Calculated properties

We ran r²SCAN on the 119Sn Mössbauer spectrum of SnGa2Ag9 in P4/mmm, tetragonal and found that its Sn Mössbauer isomer shift with respect to CaSnO3 or SnO2 is 2.12 mm/s, its Sn quadrupole splitting is -0.14 mm/s, its Vzz(Sn) is 1.67 ×10²¹ V/m² and its tin electric field gradient (EFG) asymmetry parameter is 0.00.